Calculated properties

[HSE06] BN (F-43m), Fe migration by the interstitial mechanism, path: the lowest for long-range travel, charge 0 (remark: a rival form or path lies close; not checked against measurements): lowest principal value of the saddle's elastic dipole less the ground state's orientation average (positive if it expands the crystal) = -22.8 eV, middle principal value of the saddle's elastic dipole less the ground state's orientation average (positive if it expands the crystal) = 7.6 eV, highest principal value of the saddle's elastic dipole less the ground state's orientation average (positive if it expands the crystal) = 23.2 eV
[r²SCAN] amorphous oxide with a metal composition of In:Ga:Zn = 5:1:3, In atom (bonded to 6 O at 2.14 to 2.25 Å), defect-free, quenched sample 6 (remark: such values missed their lab check, which had only other elements; a learned potential made the glass): quadrupole coupling C_Q of ¹¹⁵In = 168 MHz, field-gradient asymmetry η = 0.63
[B3LYP-D4/C-PCM] the aqueous cleavage of the Si-N bond of Si(CH2SiH3)(OH)2-NHSiH3 (a cluster model of SiCN) by HF2⁻ with NH4⁺, 3 further explicit waters, etchant at 1 mol/L, its parts already together, associative path (remark: this method missed its lab check; ωB97M-V's Si-N barriers are far below those from measured etch rates): Gibbs energy rise at 25 °C (between the two points that set ωB97M-V's barrier) = 60.1 kJ/mol
[ωB97M-V/SMD//B3LYP-D4] transition state in the aqueous oxidation of the Ge-H bond of Ge(GeH3)(SiH3)2-H (a cluster model of SiGe) by peracetic acid, 3 further explicit waters, etchant at 1 mol/L, one-step oxidation; at this point: Ge-O forms, H-O forms, Ge-H breaks and O-O breaks (remark: probably too high, as this functional overestimates saddles with a long O-O bond): Ge-H Wiberg bond order (bond to the leaving group) = 0.68, intrinsic atomic orbital charge on the central Ge = -0.04 e, intrinsic atomic orbital charge on the leaving H = 0.03 e, Ge-O Wiberg bond order (forming bond) = 0.11